First-principles data

Cs3RbI4 in Im-3m by LDA -> enthalpy of formation -1.85 eV/atom
C₆H₂B₂Cl₂O₄ in P1̄, pressurized to 6 GPa by LDA (remark: doubtful) -> hole conductivity effective mass (directional harmonic mean) 1.166 m_0
C₆N₄ in Pm3̄m by rVV10 -> isotropic shear modulus μ (Hill approximation) 322.8 GPa, Hill Young's modulus EH 747.5 GPa, relative total energy (P21/c phase taken as zero) -148.6 meV per atom, Poisson's ratio (Voigt–Reuss–Hill average) 0.158, vL (polycrystal) 15.77 km s⁻¹
W4Nb3ReSn4 in Amm2 by PET-OMat-S (machine-learned potential) -> volume 19.9 Å^3/atom
NbHf₂Se₂Te₄ in P3m1, +1.5% isotropic strain within the (0001) plane by r²SCAN+D3(BJ) -> electronic density of states near the Fermi level (within about 0.2 eV) 0.373 states/eV per atom, total energy per atom referenced to zero strain 3.469 meV per atom, mean in-plane stress (negative in compression) 1.493 GPa
Mn4Fe2InGa in Pmmm by vdW-DF-cx (remark: doubtful: it includes the strain energy of another functional's geometry) -> enthalpy of formation 0.19 eV/atom
Hg₃Cd₅Se₆Te₂ in R3m by PET-MAD-S 1.6 (machine-learned potential) (remark: without LO-TO splitting) -> highest Γ-point phonon frequency 186 1/cm
CO in F4̄3m by optPBE-vdW -> volume 10.6 Å^3/atom
ordered Sn₀.₅Ge₀.₅Se in Pmn2₁, ε_[100] = +1%, uniaxial by r²SCAN+rVV10 -> calculated minimum direct band gap 1.067 eV
Co₃Ru₃WTi in P4̄m2, +2% isotropic strain within the (100) plane by GGA-PBEsol -> volume 12.7 Å^3/atom
In₂Au₂S₃Te in C2 by GGA-PBEsol -> isotropic shear modulus μ (Hill approximation) 13.70 GPa, Hill Young's modulus EH 35.64 GPa, Poisson's ratio (Voigt–Reuss–Hill average) 0.301, vL (polycrystal) 2.624 km s⁻¹, speed of sound (shear waves, polycrystal) 1.401 km s⁻¹, Debye temperature from elastic constants 158.9 K
Hf2TiTe6 in C2/m, -2% biaxial strain in the (100) plane by rev-vdW-DF2 -> calculated electronic band gap 0.00 eV
MgCd4S3Te2 in R3m, +3% uniaxial strain along [0001], other dimensions held by HSE -> calculated electronic band gap 0.85 eV
Al₆Ba₄O₁₂Se in I4̄3m by MACE-MPA-0 (machine-learned potential) -> enthalpy of formation -3.10 eV/atom
Zn2Si2As3P in C2 by vdW-DF-cx -> volume 21.4 Å^3/atom
HfW2O8 in P-3m1, -1% biaxial strain in the (0001) plane by HSE06+D3(BJ) -> calculated electronic band gap 5.09 eV
Cu2CdSiSe4 in I-42m by GGA-PBEsol -> calculated electronic band gap 0.35 eV
Mo2Co in I4/mcm by PET-OMat-S (machine-learned potential) -> bulk modulus B 243 GPa
AlB₃P₃As in Cm by LAK (remark: doubtful) -> conduction-band effective mass 0.37 m_0
VAu2 in Cmcm, +3.6% biaxial strain in the (010) plane by GGA-PBEsol -> maximum first-shell Au–neighbour separation r_max 2.951 Å, (010) out-of-plane strain -2.241 %
TaLaSn₂O₆ in R3̄ by SevenNet-l3i5 (machine-learned potential) -> volume 16.0 Å^3/atom
Ag₂MgSiTeSe₃ in P1 by r²SCAN -> calculated electronic band gap 1.51 eV
Mo₁₃Zr₃ in Amm2 by PET-MAD-S 1.6 (machine-learned potential) -> isotropic shear modulus μ (Hill approximation) 70.19 GPa, Hill Young's modulus EH 183.9 GPa, Poisson's ratio (Voigt–Reuss–Hill average) 0.310, vL (polycrystal) 5.190 km s⁻¹, speed of sound (shear waves, polycrystal) 2.724 km s⁻¹, Debye temperature from elastic constants 354.9 K
CdHg2S2Se in R3m by r²SCAN+D4 -> enthalpy of formation -0.40 eV/atom
AlNiAg₂Sc₄ in R3̄m by r²SCAN -> electronic density of states near the Fermi level (within about 0.2 eV) 0.723 states/eV per atom, isotropic shear modulus μ (Hill approximation) 34.96 GPa, Hill Young's modulus EH 93.16 GPa, C11 141.6 GPa, C12 80.78 GPa, C13 54.66 GPa
AuCu₃InDy in R3m by GGA-PBEsol -> spin polarization near the Fermi level -84.37 %, maximum local spin moment 4.644 μ_B
Si in Ia-3, +1.2% uniaxial strain along [001] by modified Tersoff (force field) -> total energy per atom referenced to zero strain -0.770 meV per atom, σ_uniaxial (tensile > 0) -0.477 GPa
ordered Ta₀.₂₅Nb₀.₇₅P₂ in P1, +1.2% isotropic strain within the (001) plane by GGA-PBEsol -> total energy per atom referenced to zero strain 4.410 meV per atom, mean in-plane stress (negative in compression) 3.842 GPa
MnCr₃Se₈ in R3̄m by r²SCAN+rVV10 -> electronic density of states near the Fermi level (within about 0.4 eV) 0.440 states/eV per atom, spin polarization near the Fermi level 52.06 %, maximum local spin moment 3.329 μ_B
NiPtFe₂N in P4/mmm, pressurized to 10 GPa by r²SCAN -> electronic density of states near the Fermi level (within about 0.2 eV) 0.532 states/eV per atom, spin polarization near the Fermi level -67.88 %, isotropic shear modulus μ (Hill approximation) 90.41 GPa, Hill Young's modulus EH 243.9 GPa, C11 433.8 GPa, C12 167.7 GPa
C₄H₁₂F₄O₂Se₂Sn₂ in P1̄, pressurized to 8 GPa by MACE-MPA-0+D3(BJ) (machine-learned potential) (remark: without LO-TO splitting) -> highest Γ-point phonon frequency 3160 1/cm
Hf₉Mg₂CaO₃ in P3̄m1 by v2-sregTM -> electronic density of states near the Fermi level (within about 0.4 eV) 0.665 states/eV per atom